{"formula": "Ba2Ge", "sg": "P42/mnm", "xc": "DFT (PBE)", "density [g/cm³]": 3.75, "cohesive energy [eV/atom]": 2.85, "states at Fermi level [per eV per atom]": 0.57}
{"formula": "CsSbSe2", "sg": "P21/c", "measured": "density 4.92 g/cm³ (direct density measurement)", "xc": "r²SCAN+rVV10", "density [g/cm³]": 4.87, "energy above competing phases [meV/atom]": -19, "cohesive energy [eV/atom]": 3.09}
{"formula": "K2Se5Tl8", "sg": "C2", "xc": "r²SCAN+rVV10", "density [g/cm³]": 7.50, "energy above competing phases [meV/atom]": 28, "cohesive energy [eV/atom]": 2.86}
{"formula": "SrSnCl4", "sg": "Pmc21", "xc": "r²SCAN+rVV10", "density [g/cm³]": 3.79, "energy above competing phases [meV/atom]": 12, "cohesive energy [eV/atom]": 3.84}